At the PET-OMat-S (machine-learned potential) level, Al3 Cr1 Sc2 Ti2 (No. 119) (remark: without LO-TO splitting) shows a highest Γ-point phonon frequency of 356 cm-1.
At the vdW-DF2 level, CuAsN2 (I-42d) (remark: without LO-TO splitting) shows a highest Γ-point phonon frequency of 558 cm-1.
At the MACE-MPA-0 (machine-learned potential) level, Fe2 Np1 Si2 (No. 139) (ε_biax = +4.5% in the (001) plane) (remark: without LO-TO splitting) shows a highest Γ-point phonon frequency of 335 cm-1.
At the PET-MAD-S 1.6 (machine-learned potential) level, CdHg3BeSe5 (Imm2) (remark: without LO-TO splitting) shows a highest Γ-point phonon frequency of 444 cm-1.
At the MACE-MPA-0 (machine-learned potential) level, RuNi2Cu5 (C2/m) (remark: without LO-TO splitting) shows a highest Γ-point phonon frequency of 244 cm-1.
At the PBEsol level, HfCr4Zn3 (P4/mmm) (remark: not the ground state; without LO-TO splitting) shows a highest Γ-point phonon frequency of 231 cm-1.
At the HSE06 level, Y2W (I4/mmm) (remark: without LO-TO splitting) shows a highest Γ-point phonon frequency of 184 cm-1.
At the PET-OMat-S (machine-learned potential) level, Ag1 Al2 Cu1 Hg4 (No. 166) (remark: without LO-TO splitting) shows a highest Γ-point phonon frequency of 157 cm-1.
According to PET-OMat-S (machine-learned potential), Cr2 Fe1 O8 Sr1 (No. 164) (remark: without LO-TO splitting) has a highest Γ-point phonon frequency of 957 cm-1.
According to PET-OMat-S (machine-learned potential), Fe1 Li1 Nb1 Sn1 (No. 216) (remark: without LO-TO splitting) has a highest Γ-point phonon frequency of 437 cm-1.
At the r2SCAN level, Ge3 Si1 (No. 11) (ε_biax = +1% in the (001) plane) (remark: without LO-TO splitting) shows a highest Γ-point phonon frequency of 463 cm-1.
According to PBEsol, Cd2 Hg1 Se2 Te1 (No. 156) (remark: without LO-TO splitting) has a highest Γ-point phonon frequency of 178 cm-1.
At the PBEsol level, Hg1 Ir7 (No. 225) (remark: without LO-TO splitting) shows a highest Γ-point phonon frequency of 214 cm-1.
At the PET-OMAD-S (machine-learned potential) level, Ge9Sn (I-4) (remark: without LO-TO splitting) shows a highest Γ-point phonon frequency of 275 cm-1.
At the PBEsol level, Ga1 N1 Ti2 (No. 166) (remark: without LO-TO splitting) shows a highest Γ-point phonon frequency of 615 cm-1.
At the PBEsol level, Mo13 Ta1 W2 (No. 123) (remark: without LO-TO splitting) shows a highest Γ-point phonon frequency of 271 cm-1.
At the PET-OMat-S (machine-learned potential) level, Au1 Cu3 Sn6 (No. 166) (remark: without LO-TO splitting) shows a highest Γ-point phonon frequency of 173 cm-1.
At the SevenNet-0 (machine-learned potential) level, Al1 Ni2 Pt3 (No. 65) (remark: without LO-TO splitting) shows a highest Γ-point phonon frequency of 328 cm-1.
At the PBEsol level, B2 CuTi (No. 221) (remark: without LO-TO splitting) shows a highest Γ-point phonon frequency of 206 cm-1.
At the SevenNet-0 (machine-learned potential) level, TiTa2Nb6 (P-31m) (remark: without LO-TO splitting) shows a highest Γ-point phonon frequency of 147 cm-1.
At the MACE-MPA-0 (machine-learned potential) level, Co3 Ni2 Pt6 Rh1 (No. 139) (remark: without LO-TO splitting) shows a highest Γ-point phonon frequency of 222 cm-1.
At the WC level, Bi1 In1 S2 (No. 166) (remark: without LO-TO splitting) shows a highest Γ-point phonon frequency of 329 cm-1.
At the MACE-MPA-0 (machine-learned potential) level, Al3 Mo13 (No. 38) (remark: without LO-TO splitting) shows a highest Γ-point phonon frequency of 295 cm-1.
At the SevenNet-l3i5 (machine-learned potential) level, Mn3 Se2 Sn2 (No. 166) (remark: without LO-TO splitting) shows a highest Γ-point phonon frequency of 420 cm-1.
At the PET-MAD-S 1.6 (machine-learned potential) level, Hg2 Mg2 Se5 Zn1 (No. 44) (remark: without LO-TO splitting) shows a highest Γ-point phonon frequency of 322 cm-1.
According to GAM, NaIn2I3 (Immm) (remark: without LO-TO splitting) has a highest Γ-point phonon frequency of 102 cm-1.
At the rVV10 level, C10H8ClP3 (P-1) (remark: without LO-TO splitting) shows a highest Γ-point phonon frequency of 3133 cm-1.
According to PBEsol, Ag2 Ca3 Ga1 (No. 123) (remark: without LO-TO splitting) has a highest Γ-point phonon frequency of 179 cm-1.
At the PBEsol level, Hf1 O2 Se2 Zr1 (No. 25) (at p = 10 GPa) (remark: without LO-TO splitting) shows a highest Γ-point phonon frequency of 581 cm-1.
At the r2SCAN level, C2 Ga1 In1 Lu2 O2 (No. 156) (remark: without LO-TO splitting) shows a highest Γ-point phonon frequency of 639 cm-1.
At the PBEsol level, Au5 La1 (No. 216) (remark: without LO-TO splitting) shows a highest Γ-point phonon frequency of 216 cm-1.
According to r2SCAN+D3(BJ), C10H10I4N2Pt (C2/m) (remark: without LO-TO splitting) has a highest Γ-point phonon frequency of 3251 cm-1.